Simulation summary

crystal  case  functional  remark  ΔE_ads (negative means binding) [eV]
dicobalt hexacarbonyl tert-butylacetylene adsorbed on bare GaN(10-10)  coverage 0.55 per nm², intact  r2SCAN+rVV10  not checked against measurements; at best metastable, as a reacted form is lower in r2SCAN+rVV10  -4.09